DFT results

formula  space group  system  method  theoretical Eg [eV]  experiment
Co2NiSi3Ti3  P3m1  on the lattice of Hf3Co2NiSi3  r²SCAN  0.0  -
InVW  P3m1  on the lattice of VWAl  LDA  0.0  -
Ge2NZr6  P-31m  +2% biaxial strain in the (11-20) plane  HISS  0.0  -
FeBr3 (iron(III) bromide)  R-3  -  HSE06  2.4  -
epsilon-Ag3Sn  Pmmn  +3% shear strain between [010] and [001]  HSE06  0.0  unstrained Ag3Sn (Pmmn): band gap = 0 eV (a metal, no gap)
AlCr2O6Sb  R3  -  HSE06  2.6  -
C8H18N2Se4  C2/m  -  ωB97X  6.4  -
Cs2Te3  Cmc21  -1% uniaxial strain along [100]  LDA  0.5  -